DFT results

crystal & system & theory & hole mass (harmonic mean over directions) [m_e] & energy relative to the unstrained cell [meV/atom] & uniaxial stress, positive in tension [GPa] \\
\hline
α-lithium gallium oxide & uniaxially strained by +2.4% along [11-20], zero transverse strain & DFT-PBEsol & 1.563 & 4.681 & 7.410 \\